DFT results

Compound  Space group  Case  Method  Theoretical bandgap energy [eV]
Ca6Mg5Al  Immm  (001) surface, 8.2 Å film  PBEsol  0.00
orthorhombic Cd₂GePt₂Si  Pmc2₁  -  HSE06  0.00